First-principles data

the gas-phase reaction Mo(N(CH3)2)4 + SiH3OH → Mo(N(CH3)2)3(OSiH3) + HN(CH3)2 (second reactant: a molecular model of a lone silanol, in its smallest model; surface modeled: silica) was studied in ωB97X-D3(BJ), where its ΔS_rxn at 298 K and 1 bar equals 20.1 J/(mol K) and its zero-point energy correction to the reaction enthalpy equals 6.8 kJ mol⁻¹.
Within ωB97X-D3(BJ), gas-phase ligand exchange between NbF5 and TiCl4 to form NbClF4 and TiCl3F is found to have a ΔS_rxn at 298 K and 1 bar of 20.1 J/(mol K) and a zero-point energy correction to the reaction enthalpy of 0.2 kJ mol⁻¹.
Within ωB97X-D3(BJ), the gas-phase protolysis Rh(cod)Cp + HCOOH → Rh(HCOO)(cod) + CpH (cod: 1,5-cyclooctadiene) is found to have a ΔS_rxn at 298 K and 1 bar of 4.0 J/(mol K) and a zero-point energy correction to the reaction enthalpy of -3.3 kJ mol⁻¹.
Within ωB97X-D3(BJ), the gas-phase reaction HfCpCl3 + Si(NH2)(OSiH3)3 → Hf(NH2)CpCl2 + SiCl(OSiH3)3 (second reactant: a molecular model of an amino group on oxide; surface modeled: silicon oxynitride) is found to have a ΔS_rxn at 298 K and 1 bar of 1.1 J/(mol K) and a zero-point energy correction to the reaction enthalpy of -2.3 kJ mol⁻¹.